- In0.875Ga0.125As/Al0.5Ga0.5As0.75Sb0.25 on In0.375Al0.625As(001): HSE06 with spin–orbit coupling CBO (Al0.5Ga0.5As0.75Sb0.25 − In0.875Ga0.125As) 0.994 eV, VBO (In0.875Ga0.125As − Al0.5Ga0.5As0.75Sb0.25) 0.119 eV, calculated band gap E_g of In0.875Ga0.125As 0.376 eV, calculated band gap E_g of Al0.5Ga0.5As0.75Sb0.25 1.49 eV
- Al0.8125Ga0.1875As0.3125P0.6875/ZnS0.25Se0.75 on GaAs0.375P0.625(110): HSE06 with spin–orbit coupling (remark: this method failed a lab check: barrier for electrons) CBO (ZnS0.25Se0.75 − Al0.8125Ga0.1875As0.3125P0.6875) 0.0596 eV
- In0.4375Ga0.5625Sb/In0.0625Al0.9375As0.375Sb0.625 heterojunction (substrate: In0.125Al0.875Sb(001)): HSE06 with spin–orbit coupling CBO (In0.0625Al0.9375As0.375Sb0.625 − In0.4375Ga0.5625Sb) 0.401 eV, VBO (In0.4375Ga0.5625Sb − In0.0625Al0.9375As0.375Sb0.625) 0.520 eV, calculated band gap E_g of In0.4375Ga0.5625Sb 0.279 eV, calculated band gap E_g of In0.0625Al0.9375As0.375Sb0.625 1.20 eV
- LaGaO3/NaSbO3 heterojunction (substrate: LaGaO3(001)): a dielectric-dependent hybrid with spin–orbit coupling (remark: this method failed a lab check: barrier for electrons) CBO (NaSbO3 − LaGaO3) -3.09 eV
- AgTaO3/La0.5Y0.5ScO3 heterojunction (substrate: SrZr0.25Ti0.75O3(001)): a dielectric-dependent hybrid with spin–orbit coupling (remark: this method failed a lab check: barrier for electrons) CBO (La0.5Y0.5ScO3 − AgTaO3) 2.39 eV
- Zn0.9375Mg0.0625Se/In0.4375Al0.375Ga0.1875P heterojunction (substrate: In0.75Ga0.25P(110)): HSE06 with spin–orbit coupling (remark: this method failed a lab check: barrier for electrons) CBO (In0.4375Al0.375Ga0.1875P − Zn0.9375Mg0.0625Se) 0.285 eV
- In0.8125Ga0.1875As/AlAs0.125Sb0.875 on In0.75Al0.25As(001): HSE06 with spin–orbit coupling CBO (AlAs0.125Sb0.875 − In0.8125Ga0.1875As) 1.16 eV, VBO (In0.8125Ga0.1875As − AlAs0.125Sb0.875) -0.234 eV, calculated band gap E_g of In0.8125Ga0.1875As 0.406 eV, calculated band gap E_g of AlAs0.125Sb0.875 1.33 eV
- In0.9375Ga0.0625As/In0.625Al0.375As heterojunction (substrate: In0.75Al0.25As(001)): HSE06 with spin–orbit coupling CBO (In0.625Al0.375As − In0.9375Ga0.0625As) 0.497 eV, VBO (In0.9375Ga0.0625As − In0.625Al0.375As) 0.215 eV, calculated band gap E_g of In0.9375Ga0.0625As 0.333 eV, calculated band gap E_g of In0.625Al0.375As 1.04 eV
- In0.1875Ga0.8125As0.5625P0.4375/In0.125Al0.875As0.0625P0.9375 on GaAs(001): HSE06 with spin–orbit coupling CBO (In0.125Al0.875As0.0625P0.9375 − In0.1875Ga0.8125As0.5625P0.4375) -0.249 eV, VBO (In0.1875Ga0.8125As0.5625P0.4375 − In0.125Al0.875As0.0625P0.9375) 0.674 eV, calculated band gap E_g of In0.1875Ga0.8125As0.5625P0.4375 1.52 eV, calculated band gap E_g of In0.125Al0.875As0.0625P0.9375 1.95 eV
- Hg0.625Cd0.375Te/CdSe0.125Te0.875 on CdTe(001): HSE06 with spin–orbit coupling CBO (CdSe0.125Te0.875 − Hg0.625Cd0.375Te) 0.609 eV, VBO (Hg0.625Cd0.375Te − CdSe0.125Te0.875) 0.323 eV, calculated band gap E_g of Hg0.625Cd0.375Te 0.210 eV, calculated band gap E_g of CdSe0.125Te0.875 1.14 eV
- Al0.25Ga0.75As/Al0.0625Ga0.9375As0.75Sb0.25 heterojunction (substrate: GaAs(001)): HSE06 with spin–orbit coupling CBO (Al0.0625Ga0.9375As0.75Sb0.25 − Al0.25Ga0.75As) -0.0977 eV, VBO (Al0.25Ga0.75As − Al0.0625Ga0.9375As0.75Sb0.25) -0.500 eV, calculated band gap E_g of Al0.25Ga0.75As 1.62 eV, calculated band gap E_g of Al0.0625Ga0.9375As0.75Sb0.25 1.03 eV
- InAs/In0.5Al0.5As heterojunction (substrate: InAs0.625P0.375(001)): HSE06 with spin–orbit coupling CBO (In0.5Al0.5As − InAs) 0.647 eV, VBO (InAs − In0.5Al0.5As) 0.229 eV, calculated band gap E_g of InAs 0.312 eV, calculated band gap E_g of In0.5Al0.5As 1.19 eV
- In0.75Ga0.25As/Al0.5625Ga0.4375As0.375Sb0.625 heterojunction (substrate: In0.25Al0.75As(001)): HSE06 with spin–orbit coupling CBO (Al0.5625Ga0.4375As0.375Sb0.625 − In0.75Ga0.25As) 0.977 eV, VBO (In0.75Ga0.25As − Al0.5625Ga0.4375As0.375Sb0.625) -0.280 eV, calculated band gap E_g of In0.75Ga0.25As 0.468 eV, calculated band gap E_g of Al0.5625Ga0.4375As0.375Sb0.625 1.17 eV
- In0.625Ga0.375Sb/In0.75Al0.25As on AlSb(001): HSE06 with spin–orbit coupling CBO (In0.75Al0.25As − In0.625Ga0.375Sb) -0.416 eV, VBO (In0.625Ga0.375Sb − In0.75Al0.25As) 0.730 eV, calculated band gap E_g of In0.625Ga0.375Sb 0.210 eV, calculated band gap E_g of In0.75Al0.25As 0.524 eV
- In0.5Ga0.5As/Al0.625Ga0.375As0.625Sb0.375 on InP(001): HSE06 with spin–orbit coupling CBO (Al0.625Ga0.375As0.625Sb0.375 − In0.5Ga0.5As) 0.914 eV, VBO (In0.5Ga0.5As − Al0.625Ga0.375As0.625Sb0.375) -0.0269 eV, calculated band gap E_g of In0.5Ga0.5As 0.652 eV, calculated band gap E_g of Al0.625Ga0.375As0.625Sb0.375 1.54 eV
- Al0.1875Ga0.8125Sb/In0.125Al0.875As heterojunction (substrate: In0.5625Al0.4375As(001)): HSE06 with spin–orbit coupling CBO (In0.125Al0.875As − Al0.1875Ga0.8125Sb) -0.243 eV, VBO (Al0.1875Ga0.8125Sb − In0.125Al0.875As) 1.11 eV, calculated band gap E_g of Al0.1875Ga0.8125Sb 0.785 eV, calculated band gap E_g of In0.125Al0.875As 1.65 eV